Task: estimate the r²SCAN result for an O atom (bonded to 2 Ga and 1 Zn at 1.87 to 1.99 Å) in a-InGaZnO<sub>4</sub> (low density, 5.53 g/cc) (non-defective cell, melt-quench realization 8) (remark: such values missed their lab check; a learned potential made the glass; the sign means little, as η is near 1).
Answer: ¹⁷O QCC (C_Q) 4.42 MHz and EFG asymmetry parameter η 0.91